{"compound": "(10-10)-oriented IrPd2Te6 surface", "space_group": "No. 162", "system": "12.3 Å thick film", "method": "MACE-MPA-0 (machine-learned potential)", "surface energy [J/m2]": 0.47}
{"compound": "(1 0 0)-oriented BiCl6CuTl surface", "space_group": "No. 5", "system": "13.8 Å thick film", "method": "DFT (LDA)", "remark": "doubtful: it includes the strain energy of another functional's geometry", "surface energy [J/m2]": 0.30}
{"compound": "(1 1 0)-oriented AgAl3Ni2 surface", "space_group": "No. 123", "system": "10.2 Å thick film", "method": "MACE-MPA-0 (machine-learned potential)", "surface energy [J/m2]": 1.26}
{"compound": "AgPbAsS3", "space_group": "P21/c", "system": "(001) surface, 3.6 Å film", "method": "DFT-PBEsol", "surface energy [J/m2]": 0.22}